First-principles data

formula	symmetry	system	theory	electron affinity χ [eV]
(11-20)-oriented ordered Cd₀.₅Zn₀.₅S surface	R3m	slab thickness = 7.9 Å	LDA	4.39